MoN2 (space group P-6m2), +0.75% biaxial strain in the (0001) plane by r²SCAN => strain component in the direction normal to (0001) -0.281 %